| compound | space group | functional | result |
|---|---|---|---|
| Sc3BiS6 | P21/m | PET-MAD-S 1.6 (machine-learned potential) | arithmetic mean of the Voigt and Reuss shear moduli 34.60 GPa; Hill-averaged Young's modulus 88.98 GPa; νH 0.286; longitudinal sound velocity vl (polycrystalline) 5.229 km/s; polycrystalline transverse sound velocity 2.863 km/s; ΘD (elastic) 344.0 K |
| Ta₃Ni₂ | #139 | SevenNet-0 (machine-learned potential) | arithmetic mean of the Voigt and Reuss shear moduli 39.87 GPa; Hill-averaged Young's modulus 112.7 GPa; elastic stiffness constant C11 276.9 GPa; elastic stiffness constant C12 231.0 GPa; elastic stiffness constant C13 194.9 GPa; elastic stiffness constant C33 216.3 GPa |
| MgZn2S3 | Cmc21 | MACE-MPA-0 (machine-learned potential) | arithmetic mean of the Voigt and Reuss shear moduli 26.80 GPa; Hill-averaged Young's modulus 70.67 GPa; νH 0.318; longitudinal sound velocity vl (polycrystalline) 5.537 km/s; polycrystalline transverse sound velocity 2.858 km/s; ΘD (elastic) 344.3 K |
| NbRhCuIn | #216 | GGA-PBEsol | arithmetic mean of the Voigt and Reuss shear moduli 32.69 GPa; Hill-averaged Young's modulus 92.63 GPa; elastic stiffness constant C11 193.1 GPa; elastic stiffness constant C12 181.8 GPa; elastic stiffness constant C44 83.82 GPa; νH 0.417 |
| KZrSe₂F | #11 | GGA-PBEsol | arithmetic mean of the Voigt and Reuss shear moduli 14.05 GPa; Hill-averaged Young's modulus 35.82 GPa; νH 0.275; longitudinal sound velocity vl (polycrystalline) 3.315 km/s; polycrystalline transverse sound velocity 1.846 km/s |
| ordered Cs₀.₅K₀.₅O₄Br₀.₅Cl₀.₅ | #160 | r²SCAN | arithmetic mean of the Voigt and Reuss shear moduli 7.24 GPa; Hill-averaged Young's modulus 19.12 GPa; enthalpy of mixing ΔH_mix from the R3̄m end members CsKO₈Cl₂ and CsKO₈Br₂ 1.159 meV per atom; νH 0.321; longitudinal sound velocity vl (polycrystalline) 2.906 km/s; polycrystalline transverse sound velocity 1.493 km/s |
| NbCo₄Al₅ | #123 | MACE-MPA-0 (machine-learned potential) | arithmetic mean of the Voigt and Reuss shear moduli 102.9 GPa; Hill-averaged Young's modulus 260.8 GPa; elastic stiffness constant C11 294.0 GPa; elastic stiffness constant C12 130.3 GPa; elastic stiffness constant C13 139.6 GPa; elastic stiffness constant C33 274.0 GPa |
| Sc₂ZnN | #63 | MACE-MPA-0 (machine-learned potential) | arithmetic mean of the Voigt and Reuss shear moduli 66.90 GPa; Hill-averaged Young's modulus 163.8 GPa; νH 0.224; longitudinal sound velocity vl (polycrystalline) 6.399 km/s; polycrystalline transverse sound velocity 3.817 km/s; ΘD (elastic) 506.6 K |